DFT results

MnKO₂ (space group Cmcm, orthorhombic) / r²SCAN+U+rVV10 / crystallographic density Dx: 4.10 g/cm³